Calculated properties

Crystal	Symmetry	System	Functional	Remark	Result
Pb$_6$SeS$_5$	No. 12	-	PBEsol	doubtful	hole mass (harmonic mean over directions) 0.125 m_e
MgCd$_2$Zn$_2$Te$_5$	No. 44	-	LDA	-	hole mass (harmonic mean over directions) 0.203 m_e
CsSrI3	Cm	-	PBEsol	doubtful	hole mass (harmonic mean over directions) 1.328 m_e
Cs2YAgF6	Fm-3m	+4.5% biaxial strain in the (110) plane, other dimensions held	WC	doubtful	hole mass (harmonic mean over directions) 2.304 m_e
AlBNAs	P-6m2	-0.5% biaxial strain in the (0001) plane	LDA (VWN)	-	hole mass (harmonic mean over directions) 0.218 m_e
Rb2Ni3S4	Fmmm	-1.5% uniaxial strain along [010]	vdW-DF-cx	doubtful	hole mass (harmonic mean over directions) 2.068 m_e
SnGeSiN$_4$	No. 6	(100) in-plane biaxial strain of -3.6%, no out-of-plane cell relaxation	PBE	doubtful	hole mass (harmonic mean over directions) 2.356 m_e
Sn$_2$SiGe$_7$C$_{10}$	No. 5	sheared by +0.75% between the [100] and [001] axes	PBE	-	hole mass (harmonic mean over directions) 0.364 m_e; energy relative to the unstrained cell 0.380 meV/atom; shear stress 1.267 GPa